Computed values

## Mo [Im-3m], Sb randomly substituted for Mo, defect-to-lattice-site ratio 3.0:100
DFT (PBEsol) results
root-mean-square displacement of the atoms from their lattice sites: 0.04 Å
largest principal strain against the perfect crystal at equal volume (in any cell, uncertain by up to 2 points): 0.1 %

## antipolar orthorhombic (Pbca) ZrO$_{2}$ doped with 3.12 cat.% Zn, charge-compensated by oxygen vacancies on 1.56% of the O sites, in-plane lattice fixed to the polar phase's (001) plane at +2% biaxial strain, most stable orientation of this phase, one Zr$_{31}$ZnO$_{63}$ special quasirandom structure
r2SCAN+rVV10 results
volume per cation site: 34.30 Å³
mean in-plane stress (positive if tensile): 6.6 GPa